Computed values

AB-type thermal ALD of Ru on Ru(10-15) (A = Ru(C6H6)(chd), B = N2H4), doses: 10 Pa for 2 s then 100 Pa for 10 s, with 5 s purges, chd: 1,3-cyclohexadiene; a mean-field microkinetic model on RPBE//rev-vdW-DF2 (worse than guessing on published processes) (remark: this model missed its lab check; every site acts as a step edge in the model; the precursor already loosens a ligand as it lands; the model has no sink for the precursor's carbon, so any that stays limits growth; self-limited growth); net Ru atom uptake per ALD cycle at 200 °C 0.79 atoms/nm²; net Ru atom uptake per ALD cycle at 400 °C 2.8 atoms/nm²